Relaxed structures from a DFT study of interstitial In in InP (F-43m)

They can include metastable forms and reference structures, such as a clean host or a free molecule. Learned potentials proposed many of the starting structures, and made any amorphous part.

A periodic cell (In109P108, charge +1), relaxed in HSE06:
217
Lattice="0 0 17.7201 0 17.7203 0 -17.7203 0 0" pbc="T T T"
P -16.16 1.556 1.397
P -1.556 16.16 1.397
P -10.331 1.479 1.474
P -4.469 1.502 1.451
P -7.391 4.439 1.472
P -13.258 4.463 1.475
P -1.501 4.469 1.452
P -16.241 7.389 1.474
P -10.327 7.393 1.477
P -4.439 7.391 1.472
P -13.281 10.328 1.472
P -7.393 10.327 1.477
P -1.479 10.331 1.474
P -16.218 13.249 1.45
P -10.329 13.281 1.472
P -4.463 13.257 1.476
P -13.249 16.218 1.45
P -7.389 16.241 1.474
In -11.789 2.974 2.944
In -14.747 5.931 2.945
In -2.974 11.788 2.945
In -5.931 14.747 2.945
In -14.619 0 2.953
In -8.86 0 2.953
In -3.098 0 2.954
In -0.002 0.002 2.95
In -5.93 2.973 2.962
In 0.001 3.098 2.954
In -8.86 5.916 2.953
In -2.973 5.93 2.962
In -11.805 8.86 2.953
In -5.916 8.859 2.953
In 0 8.86 2.953
In -14.748 11.789 2.961
In -8.86 11.804 2.953
In 0 14.619 2.953
In -11.789 14.748 2.961
P -7.389 1.479 4.432
P -10.328 4.439 4.435
P -4.461 4.46 4.432
P -13.281 7.391 4.435
P -7.393 7.392 4.43
P -1.479 7.389 4.432
P -16.241 10.331 4.432
P -10.328 10.328 4.43
P -4.439 10.328 4.435
P -13.259 13.259 4.429
P -7.392 13.281 4.435
P -10.331 16.241 4.432
P -13.249 1.503 4.455
P -1.556 1.556 4.513
P -16.218 4.47 4.455
P -1.503 13.249 4.455
P -16.165 16.165 4.509
P -4.47 16.218 4.455
In -5.931 0.008 5.926
In -14.757 2.963 5.916
In -8.859 2.96 5.913
In -11.809 5.911 5.91
In -5.929 5.929 5.916
In -0.008 5.931 5.926
In -14.76 8.86 5.913
In -8.86 8.86 5.913
In -2.96 8.859 5.913
In -17.713 11.789 5.926
In -11.792 11.792 5.916
In -5.912 11.808 5.91
In -8.86 14.76 5.913
In -2.963 14.757 5.916
In -11.789 17.713 5.925
In -3.04 3.04 5.998
In -14.681 14.681 5.992
In 0 0 6.054
P -16.218 1.503 7.424
P -10.329 1.481 7.392
P -4.463 1.478 7.416
P -13.284 4.436 7.389
P -7.387 4.436 7.389
P -1.478 4.463 7.416
P -16.239 7.392 7.392
P -10.336 7.385 7.387
P -4.436 7.387 7.389
P -13.285 10.333 7.388
P -7.385 10.336 7.387
P -1.481 10.329 7.392
P -16.244 13.259 7.414
P -10.333 13.285 7.388
P -4.436 13.284 7.389
P -13.259 16.244 7.414
P -7.392 16.239 7.392
P -1.503 16.219 7.424
In -8.86 0 8.869
In -2.974 0.009 8.884
In -11.808 2.957 8.865
In -5.93 2.962 8.883
In -0.009 2.974 8.884
In -14.764 5.911 8.865
In -8.863 5.911 8.864
In -2.962 5.929 8.883
In -11.81 8.858 8.864
In -5.911 8.862 8.864
In 0 8.86 8.869
In -14.758 11.792 8.881
In -8.858 11.81 8.864
In -2.957 11.808 8.865
In -17.713 14.748 8.884
In -11.792 14.758 8.881
In -5.911 14.764 8.865
In -14.748 17.713 8.884
P -13.281 1.481 10.345
P -7.393 1.476 10.346
P -1.479 1.479 10.342
P -16.239 4.439 10.345
P -10.335 4.433 10.338
P -4.435 4.435 10.341
P -13.287 7.385 10.338
P -7.385 7.385 10.338
P -1.476 7.393 10.346
P -16.244 10.328 10.345
P -10.336 10.336 10.338
P -4.433 10.335 10.338
P -13.285 13.285 10.34
P -7.385 13.287 10.338
P -1.481 13.281 10.345
P -16.241 16.241 10.342
P -10.328 16.244 10.345
P -4.439 16.239 10.345
In -11.805 0 11.813
In -5.916 0 11.814
In 0 0 11.813
In -14.76 2.96 11.814
In -8.86 2.959 11.813
In -2.96 2.96 11.813
In -11.809 5.911 11.811
In -5.911 5.911 11.816
In 0 5.916 11.814
In -14.761 8.86 11.813
In -8.86 8.86 11.813
In -2.959 8.86 11.813
In -11.81 11.81 11.815
In -5.911 11.809 11.811
In 0 11.805 11.813
In -14.761 14.76 11.813
In -8.861 14.761 11.813
In -2.96 14.76 11.814
P -16.241 1.479 13.284
P -10.327 1.476 13.28
P -4.439 1.481 13.282
P -13.284 4.435 13.286
P -7.385 4.433 13.289
P -1.481 4.439 13.282
P -16.244 7.392 13.281
P -10.336 7.385 13.289
P -4.433 7.385 13.289
P -13.287 10.336 13.288
P -7.385 10.335 13.289
P -1.476 10.327 13.28
P -16.239 13.281 13.282
P -10.336 13.287 13.288
P -4.436 13.284 13.286
P -13.281 16.239 13.282
P -7.393 16.243 13.281
P -1.479 16.241 13.284
In -14.747 0.008 14.742
In -17.711 2.973 14.743
In -11.79 2.962 14.744
In -14.757 5.929 14.744
In -2.963 11.79 14.744
In -0.008 14.747 14.742
In -5.929 14.757 14.744
In -2.973 17.711 14.743
In -8.86 0 14.758
In -5.912 2.956 14.762
In -8.858 5.911 14.762
In -2.957 5.911 14.762
In -11.81 8.862 14.762
In -5.911 8.858 14.762
In 0 8.859 14.758
In -14.764 11.809 14.762
In -8.863 11.809 14.762
In -11.809 14.764 14.762
P -13.258 1.477 16.21
P -7.391 1.481 16.234
P -1.502 1.502 16.204
P -10.333 4.435 16.238
P -4.436 4.435 16.238
P -16.241 4.46 16.213
P -13.284 7.387 16.238
P -7.385 7.385 16.24
P -1.481 7.391 16.235
P -16.239 10.328 16.234
P -10.335 10.335 16.24
P -4.435 10.332 16.238
P -13.285 13.284 16.238
P -7.387 13.284 16.238
P -1.478 13.257 16.21
P -16.218 16.218 16.203
P -10.328 16.239 16.234
P -4.46 16.241 16.213
In 0.001 0 17.575
In -14.675 3.04 17.633
In -3.04 14.675 17.634
In -11.789 0.009 17.699
In -8.86 2.96 17.713
In -2.963 2.963 17.71
In -17.711 5.93 17.7
In -11.79 5.93 17.711
In -5.912 5.911 17.717
In -14.76 8.859 17.713
In -8.86 8.86 17.715
In -2.96 8.86 17.713
In -11.809 11.808 17.716
In -5.93 11.79 17.711
In -0.009 11.789 17.699
In -14.757 14.757 17.71
In -8.859 14.76 17.713
In -5.93 17.711 17.7
